Fe2TiO5 (Cmc21)
functional: LAK
net spin moment: 0.0 Bohr magnetons per atom

Mo2V2S7Te (No. 156)
functional: PBE+D3(BJ)
volume: 18 A^3/atom